Computed values

Crystal, Symmetry, System, Functional, Result
C, Fd-3m, "Be on C's site next to a vacancy of C, charge -3, spin 1/2, about Cs symmetry", DD-PBE0 on HSE06 geometries, total spin-up minus spin-down population of the Be atoms 0.00 electrons; total spin-up minus spin-down population of the C atoms 1.00 electrons
β-Ga2O3, C2/m, "Be on Ga's site next to F on O's site, charge +1, spin 1/2, on the Ga site with 4 O at a mean 1.84 Å and the O site with 3 Ga at a mean 1.91 Å, about C1 symmetry", HSE, total spin-up minus spin-down population of the Be atoms -0.01 electrons; total spin-up minus spin-down population of the F atoms 0.01 electrons; total spin-up minus spin-down population of the Ga atoms -0.02 electrons; total spin-up minus spin-down population of the O atoms 1.02 electrons